Simulation summary

Compound, Symmetry, Theory, Result
Mg7PdSc16O32, P-43m, r2SCAN0, density 3.75 g/cm³; energy above competing phases 80 meV/atom
TiNb7Ga24, "P4/mmm, no. 123", r2SCAN, shear modulus 99 GPa; Young's modulus 238 GPa